Crystal & Space group & Method & Result \\
\hline
C$_{17}$H$_{9}$Cl$_{2}$NO$_{3}$Pb & #2 & r2SCAN+rVV10 & K$_{0}$ 14 GPa \\
NaLuPd$_{2}$F$_{8}$ & #97 & DFT-r2SCAN & NN Pd–F separation 1.99 angstrom; NN Lu–F separation 2.25 angstrom; NN Na–F separation 2.40 angstrom \\
Pr3CBr5 & P-1 & r2SCAN+rVV10 & Pugh's ratio B/G 1.79; longitudinal elastic wave velocity (v$_{l}$) 2.87 km s⁻¹; transverse sound velocity 1.62 km s⁻¹; mean sound speed 1.80 km s⁻¹; Debye temperature (Θ$_{D}$) 171 K; κ$_{ph}$,min 0.35 W/mK \\
Ag2ZnI4 & I-42m & r2SCAN shifted to the HSE06 gap + spin-orbit coupling & photon energy hν at the 1 per micron onset of direct absorption 3.01 eV; computed onset–gap separation (E$_{onset}$ − E$_{gap}$) 0.08 eV; photon energy hν at the 10 per micron onset of direct absorption 4.08 eV; direct contribution to the absorption coefficient at 589 nm 0.00 per μm; theoretical maximum power conversion efficiency of a 0.5 μm thick solar cell from direct absorption 4.5 % \\